First-principles data

r²SCAN+rVV10 gives K2PdICl3 (space group Amm2, #38) an energy separation between the two highest valence bands of 0.66 eV. r2SCAN predicts that Na3TlF6 (space group R-3, #148) has an energy separation between the two highest valence bands of 0.00 eV. r2SCAN gives Sr3ZnSb2O9 (space group P-3m1, #164) an energy separation between the two highest valence bands of 0.00 eV. r²SCAN+rVV10 gives LiCaBiCl6 (space group P-31c, #163) an energy separation between the two highest valence bands of 0.00 eV. r2SCAN gives YP5O14 (space group C2/c, #15) an energy separation between the two highest valence bands of 0.00 eV. r2SCAN predicts that NdBiO4 (space group P2/c, #13) has an energy separation between the two highest valence bands of 0.18 eV. r²SCAN+rVV10 gives CaSn4Te5 (space group Immm, #71) an energy separation between the two highest valence bands of 0.75 eV. r2SCAN predicts that K2ZrRe2N6 (space group C2/m) has an energy separation between the two highest valence bands of 0.35 eV. r2SCAN gives Na6CdO4 (space group P42/nmc, #137) an energy separation between the two highest valence bands of 0.00 eV. r²SCAN+rVV10 gives LiTl2AgSe4 (space group I-4, #82) an energy separation between the two highest valence bands of 0.00 eV. r2SCAN gives TmSc3(BO3)4 (space group P-1, #2) an energy separation between the two highest valence bands of 0.01 eV. r²SCAN+rVV10 gives Cs2Cu2ZrS4 (space group C222, #21) an energy separation between the two highest valence bands of 0.01 eV. r2SCAN gives ordered Ta0.5Nb0.5FeSb (space group Pm, #6) an energy separation between the two highest valence bands of 0.00 eV. r²SCAN+rVV10 predicts that C10H8N6O7 (space group P-1, #2) has an energy separation between the two highest valence bands of 0.00 eV. r²SCAN+rVV10 gives C14H20O2S (space group P1, #1) an energy separation between the two highest valence bands of 0.08 eV. r²SCAN+rVV10 gives Cs5KH6 (space group C2/m) an energy separation between the two highest valence bands of 0.20 eV. r²SCAN+rVV10 gives C16H10O2S (space group P-1) an energy separation between the two highest valence bands of 0.05 eV. r2SCAN gives SrYAgS3 (space group Pnma) an energy separation between the two highest valence bands of 0.00 eV. r2SCAN predicts that LaTeF (space group P4/nmm, #129) has an energy separation between the two highest valence bands of 0.00 eV. r2SCAN gives ZnGa2O4 (space group Imma, #74) an energy separation between the two highest valence bands of 0.13 eV. r²SCAN+rVV10 predicts that C8H13Br2NO4 (space group P21, #4) has an energy separation between the two highest valence bands of 0.00 eV. r2SCAN gives BaMgZn2F8 (space group P-1) an energy separation between the two highest valence bands of 0.02 eV. r2SCAN predicts that Ra3SrZn2W2O12 (space group R3m, #160) has an energy separation between the two highest valence bands of 0.00 eV. r²SCAN+rVV10 predicts that ZnAl2Te4 (space group P-42m, #111) has an energy separation between the two highest valence bands of 0.00 eV.